Computed values

TaZn3N4 (space group Pmn2_1), (110) surface by DFT (r2SCAN) → workfunction 5.56 eV
TaCe2C2 (space group Immm), (010) surface by DFT (r2SCAN) → workfunction 3.10 eV
A15 SnZr3, (111) surface by DFT (r2SCAN) → workfunction 3.57 eV
Co6Pt2Si (space group Cmcm), (310) surface by DFT (r2SCAN) → workfunction 4.96 eV
Al2GaIr4CsGe (space group P4/nmm), (001) surface by r²SCAN+rVV10 → workfunction 1.67 eV
MgTi6Ru7 (space group R-3), (07-72) surface by DFT (r2SCAN) → workfunction 3.85 eV
Zr2VAl3 (space group R-3m), (11-20) surface by DFT (r2SCAN) → workfunction 4.21 eV
Ru2PtGa3 (space group Cmmm), (131) surface by DFT (r2SCAN) → workfunction 4.83 eV
GaV3C2 (space group P6_3/mmc), (10-10) surface by DFT (r2SCAN) → workfunction 4.25 eV
AlOsRu6Zr6 (space group R-3), (3-1-21) surface by DFT (r2SCAN) → workfunction 3.72 eV
V-phase AlSc2Si2, (211) surface by DFT (r2SCAN) → workfunction 4.13 eV
Pt2SmGe (space group Pnma), (110) surface by DFT (LDA) → workfunction 4.34 eV
Au2OsTa2TiHf2 (space group Pmma), (001) surface by DFT (PBEsol) → workfunction 4.84 eV
W2Pt5Cu2 (space group I4/mmm), (109) surface by DFT (r2SCAN) → workfunction 5.26 eV
Au8Pt7Ba3 (space group Cmmm), (010) surface by DFT (r2SCAN) → workfunction 3.94 eV
Ru2Sr3O9 (space group R-3m), (0001) surface by DFT (r2SCAN) → workfunction 4.55 eV